formula & symmetry & system & functional & remark & result \\
\hline
Sn2GeW3O15 & Cm & - & GGA-PBEsol & - & volume 12.1 Å³ per atom \\
cesium chloride & Cmmm & neutral chlorine monovacancy (V$_{\mathrm{Cl}}$), -3% biaxial (110) strain, 32-atom supercell, Cl-rich conditions & GGA-PBE & doubtful: it includes the strain energy of another functional's geometry & formation energy 4.29 eV \\
titania & I4/mmm & chlorine substitutional on oxygen (Cl$_{\mathrm{O}}$) (2-fold site), 12.5% Cl doping & LDA & - & lattice constant a 8.953 Å; lattice constant c 3.783 Å; mean distance from the doped site to its 2 nearest neighbours 2.335 Å; change in volume per atom 8.870 % \\
WVS2Se2 & P3m1 & - & LDA (VWN) & - & density of states within about 0.4 eV of the Fermi level 0.436 states/eV per atom \\
Sn$_2$GeSi & R3m & (11$\bar{2}$0) face, d$_{slab}$ = 6.5 Å, hydrogen termination & GGA-PBEsol & doubtful: it includes the strain energy of another functional's geometry & surface energy relative to the bulk and H2 molecules 0.350 J/m² \\
CoNiAs2 & Pnnm & - & SevenNet-0 (machine-learned potential) & - & volume 14.0 Å³ per atom \\
Zr$_2$TaNbN$_4$ & Pmm2 & antimony substitutional on niobium (Sb$_{\mathrm{Nb}}$), substituted fraction x = 1/4 & GGA-PBEsol & - & substitution energy 5.72 eV \\
Ge$_2$NbTiO$_8$ & C222 & - & GGA-PBEsol & - & magnetic moment 0.06 μB per atom \\
Pb$_5$S$_3$Se$_2$ & Imm2 & (100) face, 6.4 Å thick layer & GGA-PBE & - & mean distance to the nearest neighbour 2.699 Å; distance between the film's outermost nuclei 4.308 Å; shortest distance between two atoms 2.526 Å \\
rocksalt lead(II) telluride & Fm$\bar{3}$m & (001) face, 9.7 Å thick layer & PET-OMAD-S (machine-learned potential) & - & surface energy 0.25 J/m² \\
Cr & - & (111) film, about 7 Å thick & r²SCAN & - & work function 4.23 eV \\
Ni$_3$CuAl$_4$ & R$\bar{3}$m & - & GGA-PBEsol & - & lattice constant a 4.077 Å; lattice constant c 19.99 Å \\
HfTaZr$_2$Nb$_4$W$_4$ & Pmm2 & - & LDA & - & density 12.66 g/cm³; mean distance to the nearest neighbour 2.803 Å; lattice constant a 5.307 Å; lattice constant b 5.379 Å; lattice constant c 7.575 Å; mean distance from Hf to its 16 nearest neighbours 3.167 Å \\
hexagonal close-packed ruthenium metal & - & (0001) face, 6.4 Å thick layer & GGA-PBE & - & density of states within about 0.2 eV of the Fermi level 0.961 states/eV per atom \\
HfZr$_2$TiN$_4$ & R3m & neutral zirconium monovacancy (V$_{\mathrm{Zr}}$) (site 1 of 2), 32-site supercell, all Δμ = 0 relative to the elemental phases & PET-OMat-S (machine-learned potential) & - & formation energy 2.52 eV \\
tetragonal diplatinum silicide & - & - & LDA (VWN) & - & density of states within about 0.4 eV of the Fermi level 0.269 states/eV per atom \\